Calculated properties

At the HSE06 level, an Al substitutional next to a Ga substitutional (Al_Si–Ga_Si) in diamond cubic silicon (charge -1, spin 1/2, about C3v symmetry, nucleus: Si with 4 Si at 2.35 to 2.36 Å, 3.71 Å from the atom with the most spin, mean of 3 alike) (remark: the isotropic part lacks core polarization) shows a principal ²⁹Si hyperfine value (smallest in size) of -16.2 MHz, a principal ²⁹Si hyperfine value (middle in size) of -16.9 MHz and a principal ²⁹Si hyperfine value (largest in size) of -28.6 MHz.

According to HSE06, P on Si's site next to a vacancy of Si in 4H-SiC in P63mc (4H polytype, charge -2, spin 1/2, on the hexagonal site of Si and the quasi-cubic site of Si, about C1 symmetry, nucleus: Si with 4 C at 1.83 to 1.91 Å, 1.83 Å from the atom with the most spin, the lower in isotropic coupling's size of 2 such) (remark: the isotropic part lacks core polarization) has a principal ²⁹Si hyperfine value (smallest in size) of 30.1 MHz, a principal ²⁹Si hyperfine value (middle in size) of 30.2 MHz and a principal ²⁹Si hyperfine value (largest in size) of 32.1 MHz.

At the HSE06 level, Ga substituting for Si next to N substituting for O (Ga_Si–N_O) in α-quartz silica (charge +1, spin 1/2, about C1 symmetry, nucleus: Si with 4 O at 1.58 to 1.73 Å, 2.83 Å from the atom with the most spin) (remark: the isotropic part lacks core polarization) shows a principal ²⁹Si hyperfine value (smallest in size) of 7.15 MHz, a principal ²⁹Si hyperfine value (middle in size) of 8.28 MHz and a principal ²⁹Si hyperfine value (largest in size) of 9.14 MHz.